Computed values

1. Re2Al (space group I4/mmm), stoichiometric crystal: PBEsol + transition-state theory with r²SCAN vibrations (remark: the same calculation in r2SCAN missed its lab check on diffusion in compounds; a lower path may exist) Arrhenius activation energy at 300 °C of the net-transport (not tracer) diffusivity of Al (in the basal plane) 5.54 eV, log10 of the net-transport (not tracer) diffusivity of Al in cm²/s at 100 °C (in the basal plane) -74.2, log10 of the net-transport (not tracer) diffusivity of Al in cm²/s at 300 °C (in the basal plane) -48.1, log10 of the net-transport (not tracer) diffusivity of Al in cm²/s at 400 °C (in the basal plane) -40.9
2. reorganized form of the bare monoclinic HfO2 (001) facet after removal of 2.8 O/nm² and addition of 2 F in place of each, in-plane supercell area: 1.05 nm2: rev-vdW-DF2//r²SCAN+rVV10 shift of the vacuum level from the unmodified surface (against the potential deep in the slab) -0.02 eV